Calculated properties

[DFT (r2SCAN)] tetragonal Mg2In9Ga (No. 123), neutral In vacancy defect (site 3 of 4), 24-atom supercell: mean outward shift of the defect site's first shell of neighbours = -0.068 Å, largest shift of a host atom = 0.167 Å
[r2SCAN+D3(BJ)-ATM] tetragonal Sr2Zn3Al4Si (No. 115): density of states within about 0.4 eV of the Fermi level = 0.297 states/eV per atom